According to PBEsol, the band of the N-C stretch of CH3 bonded to N (mixed with the N-C stretch of CH2 bonded to C and N; skeletal bend at Hf bonded to three N and O; the higher in wavenumber of 2 such; 2 modes per cell) at the reacting site after the step O-H* + Hf(NEtMe)4 → O-Hf(NEtMe)3* + HNEtMe on fully passivated Si(100)-2×1 with one OH on each dimer atom along one side of the row and one H on each along the other (1.2 nm² per periodic cell) (remark: not checked against measurements; the product may have lower forms; rough, from few k-points) has a sum of the two in-plane components of the infrared intensity per cell of 58 km/mol.
At the rev-vdW-DF2 level, the band of the Si-O stretch of O bonded to Hf and Si (mixed with the Hf-O stretch of O bonded to Hf and Si; one mode per cell) at the reacting site after the step O-H* + HfCl4 → O-HfCl3* + HCl on low-cristobalite SiO2(101) (single-silanol coverage: 4.9 nm⁻²) (1.6 nm² per periodic cell) (remark: not checked against measurements; the product may have lower forms) shows an IR intensity per cell with the field normal to the surface of 360 km/mol.